Computed values

In₂Tl₃P₃S₃ (Pmm2) by rSCAN (remark: doubtful: it includes the strain energy of another functional's geometry) -> In₅P₃S₃–Tl₅P₃S₃ mixing energy (Pmm2 endmembers as reference) 9.928 meV atom⁻¹
Tl4InP3S3 (Pmm2) by rSCAN (remark: doubtful: it includes the strain energy of another functional's geometry) -> In₅P₃S₃–Tl₅P₃S₃ mixing energy (Pmm2 endmembers as reference) 11.98 meV atom⁻¹